Calculations on PrHBr2 (R3m, #160) with r2SCAN+rVV10 yield an electron mass m* in the basal (ab) plane of 1.8 m₀ and a conduction-band effective mass along c of 1.5 m₀.

With HSE06 hybrid DFT, we obtain for MgPd6Au2 (C2/m, #12) a theoretical band gap Eg of 0.00 eV.

With r2SCAN+rVV10, we obtain for C18H26N4NiO4 (P-1, #2) a volume per atom of 8.7 Å3/atom.

Calculations on SrPdO3 (C2221) with r2SCAN shifted to the HSE06 gap yield a static refractive index n(0) of 2.59, a high-frequency dielectric constant ε∞ of 6.72, a n at 589 nm of 2.86, a long-wavelength birefringence of 0.219, a birefringence (λ = 589 nm) of 0.295 and a photon energy at which the direct absorption coefficient reaches 1 μm⁻¹ of 2.67 eV.

Calculations on Sc3CoIr2Sn3 (P-62m, #189) with r2SCAN meta-GGA yield a magnetic moment of 0.00 μB per atom.

With r2SCAN meta-GGA, we obtain for AlB2-type tantalum diboride a C11 of 624 GPa, a C12 of 147 GPa, a C13 of 218 GPa, a C33 of 455 GPa and a C44 of 220 GPa.

Calculations on Ag2Hg7P8Br6 (C2/m, #12) with r2SCAN meta-GGA yield a mean Ag Bader volume of 20.0 Å3, a mean Hg Bader volume of 24.9 Å3, a mean P Bader volume of 19.5 Å3 and a mean Br Bader volume of 33.5 Å3.

Calculations on CeO (Fm-3m) with r2SCAN+U yield a 5d-projected local density of states at the Fermi level per eV per cerium atom of 0.55, a 4f-projected local density of states at the Fermi level per eV per cerium atom of 0.33 and a 2p-projected local density of states at the Fermi level per eV per oxygen atom of 0.039.